DFT results

According to r²SCAN+rVV10, AlAsGe2O8 [C2/c, no. 15] has a calculated density of 5.82 g/cm^3, a ΔE vs. competing phases of 41 meV per atom and an E_coh of 5.18 eV atom⁻¹.
According to hybrid DFT (HSE06), Ac2LiNaO2Te2 [P4/nmm, no. 129] has a calculated direct band gap of 3.15 eV and a calculated band gap in the presence of spin-orbit coupling of 2.81 eV.
According to r²SCAN+rVV10, YO (yttrium monoxide) [P4/nmm, no. 129] has a magnetic moment of 0.0 μB per atom.
According to DFT (r2SCAN), a Sb3Sc6Te6Tl2(0001) slab [P-31m, no. 162] has an electron work function of 3.9 eV.
At the r²SCAN+U+rVV10 level, CaNiO3 [R-3, no. 148] shows an E_form of -1.7 eV atom⁻¹.
At the DFT (r2SCAN) level, an AlC2Zr4(001) slab [Cmcm, no. 63] shows an electron work function of 3.6 eV.
According to r²SCAN+rVV10, Hf3SeTe [P4/mmm, no. 123] has a shear elastic modulus of 48 GPa and a Young's modulus of elasticity of 114 GPa.
According to DD-r²SCANH with spin-orbit coupling, S3Se2SnSr4 [R-3m, no. 166] has a calculated band-gap energy of 2.7 eV.
According to DFT (r2SCAN), GaHoOP [P63/mmc, no. 194] has a shear elastic modulus of 65 GPa and a Young's modulus of elasticity of 162 GPa.
At the DFT (r2SCAN) level, Li2Mo16O56RuZn5 [P1, no. 1] shows a volume of 18 Å³/atom.
According to hybrid DFT (HSE06), Ca3SiO4(O2) [C2/c] has a calculated direct band gap of 5.84 eV.
According to DFT (r2SCAN), GaKTe2 [I4/mcm, no. 140] (temperature: 300) has a r2SCAN Boltzmann-transport lattice thermal conductivity κl along the best-conducting direction at 300 K of 3.47 W m⁻¹ K⁻¹, a κL (avg., isotopically pure, 300 K, r2SCAN-BTE) of 1.77 W m⁻¹ K⁻¹, a Γ_4ph/Γ_total of heat-carrying phonons at 300 K (r2SCAN, BTE) of 16.0 %, a phonon mean free path at 50% cumulative lattice thermal conductivity at 300 K (BTE, r2SCAN) of 13.2 nm, a lattice thermal conductivity κa at 300 K from r2SCAN BTE calculations of 0.86 W m⁻¹ K⁻¹ and a lattice contribution to the thermal conductivity along b at 300 K (Boltzmann transport, r2SCAN meta-GGA) of 0.86 W m⁻¹ K⁻¹.
At the DFT (r2SCAN) level, CaLaPd6 [P4/mmm, no. 123] shows a calculated density of 9.51 g/cm^3, a ΔE vs. competing phases of 38 meV per atom, an E_coh of 4.50 eV atom⁻¹ and a density of states at the Fermi energy of 0.51 per eV per atom.
At the r²SCAN+rVV10 level, Cs3CaH5 [Immm] shows a shear elastic modulus of 8 GPa and a Young's modulus of elasticity of 21 GPa.
At the DFT (r2SCAN) level, the (11-22) surface of Nb2Co3Ge [P63/mmc] shows a surface energy of 2.5 J/m².
According to HSE06+D3, GeLuSe3 [P21/c, no. 14] has a magnetic moment of 0.0 μB per atom.
At the r²SCAN+rVV10 level, a PtSr2(111) slab [Fm-3m, no. 225] shows an electron work function of 2.8 eV.
According to the study of a defect (r²SCAN+rVV10, against HSE06's band edges), H at an interstitial site (H_{i}) in As5Ga4In [P21, no. 4] has a defect formation energy E_f (EF at midgap, most favorable chemical potentials) of 2.11 eV.
According to r²SCAN+rVV10, Cl3GeTl [Pna21, no. 33] has a largest principal effective mass of holes of 0.95 mₑ, a splitting between the top two valence bands at the VBM of 0.65 eV, a minimum energy spacing between the highest and second-highest valence bands near the band edge of 0.53 eV and an energy separation between the VBM and the opposite-spin valence band edge of 0.00 eV.
At the r²SCAN+rVV10 level, the (210) surface of Ac4AsP3 [Pm-3m] shows a surface energy of 1.1 J/m².
At the DFT (r2SCAN) level, SnHPO3 (tin(II) phosphite) [R3, no. 146] shows an E_form of -1.6 eV atom⁻¹.
At the r²SCAN+rVV10 level, the (11-20) surface of KSn6Ge24MoTe32 [R3m] shows a surface energy of 0.5 J/m².
According to DFT (r2SCAN), AuCa5Pd2 [I4/mcm, no. 140] has a bulk elastic modulus of 41 GPa.
At the HSE06+D3 level, As2Cs8NbS6Ta [P1, no. 1] shows a volume of 35 Å³/atom.